- In-Ga-Zn oxide (amorphous, 2:1:1 metal atomic ratio), O atom (of those within 4 Å) whose 1s level changes most at an O vacancy holding one H (charge -1; with two electrons trapped on metals): LAK ΔSCF on r²SCAN geometries (remark: not checked against measurements; a learned potential made the glass; most sites may ionize in a larger cell; some sites aren't minima in HSE06; some sites include a lasting rearrangement of the glass; most sites are probably less stable than at charge +1) 1σ spread of the O 1s core-level binding-energy shift over 17 sites 0.50 eV